First-principles data

| Crystal | Method | Remark | Distance to the nearest Co atom (at its lowest site) [Å] | Height above the clean surface's outermost atom (at its lowest site) [Å] | Bader charge (at its lowest site) [e] | Magnitude of its Hirshfeld spin moment (at its lowest site) [μB] |
|---|---|---|---|---|---|---|
| single ruthenium adatom on Co(0001) whose surface layer is a quarter Sb | RPBE | the adatom is metastable, as it's lower once it enters or rearranges the surface; the added element's arrangement is assumed | 2.42 | 0.96 | -0.11 | 1.91 |